Simulation summary

| Crystal | Space group | System | Theory | Result | experiment |
|---|---|---|---|---|---|
| BaAcGe3 | I-42d, #122 | - | DFT-r2SCAN | density 6.34 g/cm³; energy above competing phases 18 meV/atom; cohesive energy 4.16 eV/atom; states at Fermi level 0.34 per eV per atom | - |
| NaAgCuAuS2 | Cc, #9 | - | DFT-r2SCAN | calculated least direct gap 1.60 eV | - |
| Cu4Ti3O8 | R-3m, #166 | element: Li | DFT-r2SCAN | calculated band gap once filled with Li 0.00 eV | - |
| LiScCo2Pd2Sn2 | P4mm | - | DFT-r2SCAN | bulk modulus 113 GPa | - |
| Sc2IrO6 | P321 | - | DFT-r2SCAN | net magnetic moment 0.00 μB per atom | - |
| Mn2Cu3Ga(11-23) slab | R-3m, #166 | - | DFT-r2SCAN | work function 4.43 eV | - |
| CaMgGe2 | Pnma, #62 | - | DFT-r2SCAN | formation energy -0.49 eV per atom | - |
| SrSc3As3 | Cmcm, #63 | - | DFT-r2SCAN | volume 23.6 Å³ per atom | - |
| Ca5Zr3Ge7TeO28 | Pm | - | DFT-r2SCAN | volume 11.0 Å³ per atom | - |
| Ti4Mn6AlGe | I4mm | - | DFT-r2SCAN | net magnetic moment 0.94 μB per atom | - |
| Ti4CN3 | Pm-3m, #221 | - | PBEsol+DMFT at 600 K, paramagnetic | mass enhancement by DMFT 1.20; electronic heat capacity coefficient γ by DMFT, per formula unit 7.9 mJ/(mol K²); largest instantaneous local moment along one axis by DMFT 1.44 μB; paramagnet's largest lasting local moment along one axis by DMFT 0.10 μB; paramagnet's gap by DMFT 0.0 eV | - |
| Li8Mn3Ti4O15 | Cmc2_1, #36 | - | r2SCAN+U | shear modulus 52 GPa; Young's modulus 135 GPa | - |
| rock-salt thorium nitride(210) slab | - | - | DFT (LDA) | work function 2.67 eV | ThN (Fm-3m): work function = 3.1 eV |
| MoNSeO7 | P2_1, #4 | - | r2SCAN+rVV10 | formation energy -1.02 eV per atom | - |
| ScNb2N3 | Fddd, #70 | no spin | DFT-r2SCAN | volume 10.8 Å³ per atom | - |
| NdBiPtO6 | P321, #150 | no spin | r2SCAN+rVV10 | volume 13.7 Å³ per atom | - |